Computed values

Y (P63/mmc), cleavage on the (0001) plane, cut between atomic planes 2.85 Å apart
functional: PBEsol on rescaled r²SCAN geometries
remark: not checked against measurements
ideal work of separation to form two surfaces relaxed with (1×1) periodicity: 2.22 J/m2
sum of the unrelaxed surface energies of the two cleavage faces (γ1 + γ2): 2.23 J/m2
ideal cleavage strength (rigid separation, estimated at the opening where the r2SCAN stress peaks): 8.31 GPa

Mo (Im-3m), (100) cleavage through a layer of substitutional Cd on Mo sites, 2.52 Cd atoms/nm² (1 per 4 primitive surface cells), charge-neutral supercell, cleaved between atomic layers 1.58 Å apart
functional: r²SCAN
remark: not checked against measurements; r2SCAN probably overstates the clean faces' magnetism
relaxed cleavage energy (sum over both faces): 5.57 J/m2

Pd2Si (P-62m), cleavage along the (10-10) plane, isotypic with Fe2P, fracture between layers 1.49 Å apart, one face exposing Pd and Si, the other exposing Pd
functional: r²SCAN+rVV10 on r²SCAN geometries
remark: not checked against measurements; may depend on the slab's thickness; the slab may have begun to change phase, so it may depend on the thickness
ideal work of separation to form two surfaces relaxed with (1×1) periodicity: 3.71 J/m2

Cu (Fm-3m), (111) cleavage through a layer of substitutional S on Cu sites, 18.09 S atoms/nm² (1 per primitive in-plane cell), charge-neutral supercell, cleaved between atomic layers 2.06 Å apart
functional: r²SCAN+rVV10 on r²SCAN geometries
remark: not checked against measurements
relaxed cleavage energy (sum over both faces): 1.443 J/m2

TiC (Fm-3m), cleavage on the (210) plane, with a stepped cut in a cell of 4.33 × 9.68 Å
functional: r²SCAN
remark: not checked against measurements; may depend on the slab's thickness
relaxed cleavage energy (sum over both faces, most stable structure found in r2SCAN): 5.37 J/m2

CuAl2 (I4/mcm), cleavage along the (110) plane, C16 structure, cleaved between planes 1.35 Å apart, 1 Al per surface cell in the outer layer of one face and 2 Al per cell on the other
functional: PBEsol on rescaled r²SCAN geometries
remark: not checked against measurements
ideal work of separation to form two surfaces relaxed with (1×1) periodicity: 2.62 J/m2
sum of the unrelaxed surface energies of the two cleavage faces (γ1 + γ2): 2.70 J/m2
ideal cleavage strength (rigid separation, estimated at the opening where the r2SCAN stress peaks): 16.9 GPa

Sc (P63/mmc), cleavage on the (0001) plane, cut between atomic planes 2.59 Å apart
functional: PBEsol on rescaled r²SCAN geometries
remark: not checked against measurements
ideal work of separation to form two surfaces relaxed with (1×1) periodicity: 2.80 J/m2
sum of the unrelaxed surface energies of the two cleavage faces (γ1 + γ2): 2.82 J/m2
ideal cleavage strength (rigid separation, estimated at the opening where the r2SCAN stress peaks): 10.9 GPa

HfS2 (P-3m1), cleavage along the (0001) plane, 1T, interplanar spacing at the cut 3.00 Å, S outermost on both halves
functional: r²SCAN+rVV10
remark: not checked against measurements
ideal work of separation to form two surfaces relaxed with (1×1) periodicity: 0.314 J/m2
sum of the unrelaxed surface energies of the two cleavage faces (γ1 + γ2): 0.314 J/m2
maximum traction under rigid separation: 1.52 GPa
displacement jump at peak traction: 0.6 Å

HfO2 (P2_1/c), cleavage along the (101) plane, baddeleyite form, cell edges a < b < c, 100° between a and c, bulk layer spacing 1.10 Å at the cut, each face ending in oxygen
functional: r²SCAN
remark: not checked against measurements
ideal work of separation to form two surfaces relaxed with (1×1) periodicity: 3.73 J/m2
sum of the unrelaxed surface energies of the two cleavage faces (γ1 + γ2): 5.52 J/m2
maximum traction under rigid separation: 38.4 GPa
displacement jump at peak traction: 0.51 Å
unrelaxed cleavage energy per broken bond: 1.42 eV

HfC (Fm-3m), cleavage along the (111) plane, cleaved along a stepped path, lateral cell parameters 6.56 Å, 6.56 Å and 60°
functional: RPBE on rescaled r²SCAN geometries
remark: not checked against measurements; may be of another magnetic state; may depend on the slab's thickness
relaxed cleavage energy (sum over both faces, most stable structure found in r2SCAN): 5.63 J/m2

BP (F-43m), cleavage along the (111) plane, split across an interplanar gap of 1.96 Å, exposing boron on one face and phosphorus on the opposite face
functional: r²SCAN
remark: not checked against measurements; may depend on the slab's thickness
ideal work of separation to form two surfaces relaxed with (1×1) periodicity: 5.00 J/m2
sum of the unrelaxed surface energies of the two cleavage faces (γ1 + γ2): 5.68 J/m2
unrelaxed cleavage energy per broken bond: 3.15 eV

IrO2 (P4_2/mnm), cleavage along the (110) plane, rutile structure, cleaved between atomic layers 0.74 Å apart, both surfaces O-terminated
functional: PBEsol on rescaled r²SCAN geometries
remark: not checked against measurements; may be of another magnetic state
ideal work of separation to form two surfaces relaxed with (1×1) periodicity: 3.40 J/m2
sum of the unrelaxed surface energies of the two cleavage faces (γ1 + γ2): 3.56 J/m2
ideal cleavage strength (rigid separation, estimated at the opening where the r2SCAN stress peaks): 34.7 GPa

MoTe2 (P6_3/mmc), cleavage along the (0001) plane, 2H polytype, cleavage across the 3.52 Å gap between adjacent Te planes
functional: optB88-vdW on rescaled r²SCAN+rVV10 geometries
remark: not checked against measurements
ideal work of separation to form two surfaces relaxed with (1×1) periodicity: 0.362 J/m2
sum of the unrelaxed surface energies of the two cleavage faces (γ1 + γ2): 0.362 J/m2
maximum of the rigid traction-separation curve, estimated at the opening of the r2SCAN+rVV10 maximum: 1.42 GPa

Rh (Fm-3m), cleavage through a sheet of Ca on Rh sites in the (111) plane, 4.0 Ca per nm² or 1 per 4 primitive cells of the plane, neutral cell, cut between atomic planes 2.19 Å apart
functional: r²SCAN
remark: not checked against measurements; r2SCAN probably overstates the clean faces' magnetism
relaxed cleavage energy (sum over both faces): 3.35 J/m2

Co (P6_3/mmc), cleavage along the (10-11) plane, interlayer spacing 1.56 Å at the cleavage plane
functional: r²SCAN+rVV10 on rescaled PBEsol geometries
remark: not checked against measurements
ideal work of separation to form two surfaces relaxed with (1×1) periodicity: 5.75 J/m2
sum of the unrelaxed surface energies of the two cleavage faces (γ1 + γ2): 5.78 J/m2
peak tensile stress in unrelaxed cleavage, approximated by the stress at PBEsol's peak-stress opening: 34.4 GPa

Ir (Fm-3m), (111) cleavage through a layer of substitutional Y on Ir sites, 3.91 Y atoms/nm² (1 per 4 primitive surface cells), charge-neutral supercell, cleaved between atomic layers 2.22 Å apart
functional: r²SCAN
remark: not checked against measurements
relaxed cleavage energy (sum over both faces): 3.89 J/m2